MgSc2N (space group #194) was studied in PET-OMat-S (machine-learned potential), where its volume per atom equals 17.9 Å³ per atom.
Within HSE06 hybrid DFT, Sc2Pb (space group #194) is found to have a volume per atom of 23.4 Å³ per atom.
Within HSE06 hybrid DFT, Ga4Al2N4SbP (space group #8) is found to have a volume per atom of 14.6 Å³ per atom.
Within EAM (force field), TaPt (space group #129) ((100) plane strained biaxially by +3%) is found to have a volume per atom of 17.2 Å³ per atom.